## PdCu2Se4 [Imma]
DFT (r2SCAN) results
unit-cell parameter a: 7.116 Å
cell parameter along the b axis: 7.323 Å
unit-cell parameter c: 10.63 Å

## CuAlF6 [R-3]
DFT (r2SCAN) results
unit-cell parameter a: 4.785 Å
unit-cell parameter c: 12.80 Å

## In3Al3N5P [Cm], point defect Ga_Al (site 2 of 3), 1 in 9
DFT (PBEsol) results
unit-cell parameter a: 12.87 Å
cell parameter along the b axis: 3.380 Å
unit-cell parameter c: 8.254 Å
mean dopant-site bond length (CN = 4): 2.075 Å
change in average atomic volume: 0.447 %

## WTi3Mo2C6 [C2/m]
DFT (r2SCAN) results
unit-cell parameter a: 10.23 Å
cell parameter along the b axis: 3.055 Å
unit-cell parameter c: 8.666 Å
D_calc: 8.040 g/cm3
average nearest-neighbour interatomic distance: 2.150 Å
conventional unit-cell parameter β: 115.6 deg

## CoSb2O3Br2, point defect Cl_O (site 2 of 2) in a sheet, 1 in 12
DFT (r2SCAN) results
remark: not the ground state
unit-cell parameter a: 5.448 Å
cell parameter along the b axis: 8.334 Å
distance between the outermost atomic planes: 6.058 Å
mean dopant-site bond length (CN = 3): 2.561 Å
areal strain based on area per atom: 6.116 %

## L12 MnPt3 [Pm-3m], Ga substituting for Pt, 1 in 24
DFT (r2SCAN) results
unit-cell parameter a: 3.908 Å
mean dopant-site bond length (CN = 12): 2.747 Å
change in average atomic volume: -0.087 %

## Ge8S3Se4Te [Cm]
DFT (PBEsol) results
unit-cell parameter a: 6.756 Å
cell parameter along the b axis: 3.890 Å
unit-cell parameter c: 26.12 Å

## SrSnF6 [Fm-3m]
DFT (r2SCAN) results
unit-cell parameter a: 8.756 Å
lab value: a = 8.594 Å (ordered ReO3 type, cubic, form listed for 953 K and below)

## PdNi2S4 [I4_1/amd], point defect Mn_Ni, 1 in 8
DFT (PBEsol) results
unit-cell parameter a: 6.755 Å
unit-cell parameter c: 9.531 Å
mean dopant-site bond length (CN = 6): 2.267 Å
change in average atomic volume: 0.266 %

## KICl2 [P6_3/mmc]
DFT (r2SCAN) results
unit-cell parameter a: 4.971 Å
unit-cell parameter c: 15.56 Å

## AmOCl [P4/nmm]
DFT (PBEsol) results
unit-cell parameter a: 3.946 Å
unit-cell parameter c: 6.681 Å
lab value: a = 4 Å

## ScTe [P4/nmm]
DFT (r2SCAN) results
unit-cell parameter a: 4.028 Å
unit-cell parameter c: 6.301 Å
D_calc: 5.606 g/cm3
average nearest-neighbour interatomic distance: 2.914 Å
minimum interatomic distance: 2.914 Å
lab value: ScTe (hexagonal, P63/mmc): density 5.65 g/cm³ (298 K)

## CoV2S4 [C2/m]
DFT (PBEsol) results
unit-cell parameter a: 11.73 Å
cell parameter along the b axis: 3.178 Å
unit-cell parameter c: 5.698 Å
D_calc: 5.017 g/cm3
average nearest-neighbour interatomic distance: 2.269 Å
conventional unit-cell parameter β: 115.7 deg

## V9Te8 [P1], point defect Mo_V (site 1 of 9), 1 in 18
DFT (r2SCAN) results
unit-cell parameter a: 7.131 Å
cell parameter along the b axis: 7.224 Å
unit-cell parameter c: 7.576 Å
mean dopant-site bond length (CN = 8): 2.726 Å
change in average atomic volume: 0.344 %

## MgCd6HgTe8 [P1]
DFT (r2SCAN) results
unit-cell parameter a: 4.635 Å
cell parameter along the b axis: 8.019 Å
unit-cell parameter c: 16.03 Å

## In5Ga2Sb7 [F222], point defect Sn_In (site 3 of 3), 1 in 15
DFT (r2SCAN) results
unit-cell parameter a: 3.202 Å
cell parameter along the b axis: 8.112 Å
unit-cell parameter c: 57.09 Å
mean dopant-site bond length (CN = 6): 3.088 Å
change in average atomic volume: 0.072 %